copper indium hafnium selenide CuInHfSe4 in Imma, No. 74, V_In^{0}, supercell of 28 atoms by HSE -> theoretical widest gap near the Fermi level 0.860 eV, theoretical gap between filled and empty levels 0.000 eV
intermetallic Nb3Cr in Fm-3m, No. 225 by r²SCAN -> lattice constant a 6.389 Å, density 8.423 g/cm³, mean distance to the nearest neighbour 2.766 Å, shortest distance between two atoms 2.766 Å
manganese diboride in P6/mmm, No. 191, W_Mn, sublattice concentration 1/8 by PBEsol+DMFT (remark: not the ground state) -> largest lasting moment of a d shell in the paramagnet 1.606 μB, largest instantaneous moment of a d shell 2.387 μB
intermetallic Hf4Zr3Ti3Cu2 in R-3m, No. 166 by r²SCAN -> volume 19.6 Å³/atom
HfTeHBr in R3m by HSE06+D3 -> volume 20.7 Å³/atom
Zr2MoGe2 in P4/mbm, Ti substituting for Zr, 1 in 12 by r2SCAN+SOC -> density of states within about 0.4 eV of the Fermi level 0.355 states/eV per atom
sodium thorium phosphide Na2ThP2 in P-3m1, No. 164 by HSE -> theoretical band gap 1.97 eV
chromium iron aluminum boride CrFe2AlB4 in Pmmm, No. 47 by HSE -> density of states within about 0.4 eV of the Fermi level 0.190 states/eV per atom, spin polarisation near the Fermi level -10.70 %, largest spin moment on one atom 1.995 μB
intermetallic Ti2Ru3Ni2Al3 in P4mm, No. 99, (110) surface plane, 6.4 Å thick by PET-OMat-S (machine-learned potential) -> surface energy 2.05 J/m2
intermetallic Mg3Y2Cu in R-3m, No. 166, Sc_Y, sublattice concentration 1/8 by SG4 -> substitution energy 0.24 eV
intermetallic RhAl5 in I4/mcm, No. 140, V_Al^{0} (2-fold site), 48-atom supercell, Al-rich conditions by optB88-vdW (remark: doubtful: it includes the strain energy of another functional's geometry) -> defect formation energy 1.39 eV
Ge1 Nb2 Ni2 Si1 in Pmc2_1, No. 26, (010) surface plane, 14.2 Å thick by HSE -> density of states within about 0.2 eV of the Fermi level 0.532 states/eV per atom
NiNbO4 in I41md by PBEsol+DMFT -> largest lasting moment of a d shell in the paramagnet 0.896 μB, largest instantaneous moment of a d shell 1.374 μB
intermetallic FePt3Ga in C2/c, No. 15, (100) surface plane, 6.5 Å thick by GGA-PBEsol -> density of states within about 0.2 eV of the Fermi level 0.637 states/eV per atom, largest spin moment on one atom 3.181 μB
tantalum nickel platinum silicide Ta2NiPtSi2 in P-4m2, No. 115 by GGA-PBEsol -> density of states within about 0.4 eV of the Fermi level 0.875 states/eV per atom
chalcopyrite copper gallium sulfide in #122, boron substituting for copper, 1 of 8 replaced by GGA-PBEsol -> substitution energy 3.16 eV
intermetallic Ru3Rh3Co in R3m, No. 160, (11-20) surface plane, 5.3 Å thick by r²SCAN -> theoretical band gap 0.00 eV
intermetallic Ti2V4W3 in P-3m1, No. 164, (10-11) surface plane, 10.2 Å thick by GGA-PBEsol -> work function 3.67 eV
calcium iridium phosphide CaIrP, (100)-cut slab, approximately 8 Å thick, indexed in the unit cell of the ordered structure by GGA-PBEsol -> theoretical band gap 0.00 eV
C2 Ge6 Si7 Sn1 in Imm2, No. 44, V_Si^{0} (next to 2 C and 2 Ge), 32 atoms per supercell, pure elements as reference by SevenNet-0 (machine-learned potential) (remark: doubtful: it relaxed to a cell whose proportions differ from the given one's by over 8%) -> defect formation energy 0.99 eV
uranium platinum carbide U2PtC2 in I4/mmm, No. 139, (110) surface plane, 4.9 Å thick by LDA -> work function 2.79 eV
magnesium cadmium chloride MgCd2Cl6 in C2/m, No. 12, 2D form, number of layers: 2 by HSE06+D3 -> theoretical smallest direct gap 5.454 eV
intermetallic Pt2Cu in I4/mmm, No. 139, (001) surface plane, 16.7 Å thick by HSE12 -> work function 5.95 eV
Al6 As5 P1 in C2, No. 5, (100) surface plane, 12.0 Å thick by vdW-DF-cx -> theoretical smallest direct gap 1.112 eV